amorphous Zn63Ga37 oxide was studied in r²SCAN (remark: a learned potential made the glass), where its static dielectric constant equals 11.4.

amorphous Hf60Ti40 oxide was studied in r2SCAN+rVV10 (remark: a learned potential made the glass), where its density equals 7.339 g/cm³, its Young's modulus equals 138 GPa, its mean coordination of the cations equals 6.11, its mean bond length equals 2.041 Å and its formation energy equals -3.56 eV/atom.

Within HSE06, amorphous Se-S-As-Ge (25.8 at.% S, 24 at.% As and 11.5 at.% Ge, balance Se) (remark: a learned potential made the glass) is found to have a calculated gap without tail states of 2.58 eV.

amorphous Se-Ge-Te-Sb (25 at.% Ge, 22 at.% Te and 20 at.% Sb, balance Se) was studied in r2SCAN with HSE06's shift (remark: a learned potential made the glass; this method failed a lab check: Tauc gap, between like materials), where its calculated Tauc gap equals 0.907 eV.

amorphous zinc tungsten indium oxide (Zn0.7W0.2In0.1O1.45) was studied in r2SCAN+rVV10 (remark: a learned potential made the glass), where its density equals 6.075 g/cm³, its Young's modulus equals 70.0 GPa, its mean coordination of the cations equals 4.58, its mean bond length equals 1.979 Å and its formation energy equals -1.80 eV/atom.

Within r2SCAN with HSE06's shift, amorphous La-Nb-O (cation ratio La:Nb = 90:10) (remark: a learned potential made the glass) is found to have a calculated Tauc gap of 4.57 eV and a refractive index at 633 nm of 2.097.

Within r2SCAN+rVV10, amorphous zirconium bismuth hafnium tellurium oxide (Zr0.5Bi0.29Hf0.12Te0.09O1.855) (remark: a learned potential made the glass) is found to have a density of 6.836 g/cm³, a Young's modulus of 87.9 GPa, a mean coordination of the cations of 5.82, a mean bond length of 2.156 Å and a formation energy of -2.83 eV/atom.

Within r2SCAN+rVV10, amorphous Te-S-Se-Ge (25 at.% S, 25 at.% Se and 20 at.% Ge, balance Te) (remark: a learned potential made the glass) is found to have a density of 4.204 g/cm³, a Young's modulus of 15.7 GPa, a mean coordination of 2.45, a mean bond length of 2.431 Å and a formation energy of -0.106 eV/atom.

amorphous Ge2Sb2SeS5 was studied in r2SCAN+rVV10 (remark: a learned potential made the glass), where its density equals 3.749 g/cm³, its Young's modulus equals 19.2 GPa, its mean coordination equals 2.61, its mean bond length equals 2.392 Å and its formation energy equals -0.222 eV/atom.

Within r²SCAN, amorphous zinc tungsten tin oxide (Zn0.69W0.19Sn0.12O1.5) (remark: a learned potential made the glass) is found to have a static dielectric constant of 16.5.

Within r2SCAN with HSE06's shift, amorphous (B0.61Al0.39)2O3 (remark: a learned potential made the glass) is found to have a calculated Tauc gap of 6.89 eV and a refractive index at 633 nm of 1.539.

Within r2SCAN with HSE06's shift, amorphous Si20B19.2O45N15.8 (remark: a learned potential made the glass) is found to have a calculated Tauc gap of 5.41 eV and a refractive index at 633 nm of 1.559.

Within r2SCAN+rVV10, amorphous Al21.6Si12Y6.4O48N12 (remark: a learned potential made the glass) is found to have a density of 3.348 g/cm³, a Young's modulus of 140 GPa, a mean coordination of the cations of 4.59, a mean bond length of 1.893 Å and a formation energy of -2.83 eV/atom.

Within r²SCAN, amorphous Si22.7Al11.6Y7O29.3N29.3 (remark: a learned potential made the glass) is found to have a static dielectric constant of 10.1.

Within r2SCAN+rVV10, amorphous C-B-N (5 at.% B and 5 at.% N, balance C, mass density 3.092 g cm⁻³) (remark: a learned potential made the glass) is found to have a Young's modulus of 687 GPa, a mean coordination of 3.69, a mean bond length of 1.530 Å, a formation energy of 0.557 eV/atom and a pressure of 8.2 GPa.

Within r2SCAN+rVV10, amorphous SiB3.545C2.273N2.273 (mass density 2.916 g cm⁻³) (remark: a learned potential made the glass) is found to have a Young's modulus of 355 GPa, a mean bond length of 1.626 Å, a formation energy of -0.277 eV/atom and a pressure of 8.1 GPa.

amorphous silicon lithium calcium oxide (Si0.74Li0.2Ca0.06O1.64) was studied in r2SCAN+rVV10 (remark: a learned potential made the glass), where its density equals 2.309 g/cm³, its Young's modulus equals 62.1 GPa, its mean coordination of the cations equals 4.01, its mean bond length equals 1.752 Å and its formation energy equals -2.92 eV/atom.

Within r2SCAN with HSE06's shift, amorphous Te-Sb (32 at.% Sb, balance Te) (remark: a learned potential made the glass) is found to have a refractive index at 1550 nm of 5.109.